Simulation summary

gas-phase reaction BiI2 → BiI + I by PBE0-D3(BJ) → Bi-I distance to the leaving ligand in the reactant 2.780 Å, total Wiberg-Mayer bond order to the leaving ligand 1.04, relaxed force constant of the bond that breaks 142 N/m, Bader charge on the leaving ligand in the reactant -0.35 e, electronic dissociation energy to unrelaxed fragments 236 kJ/mol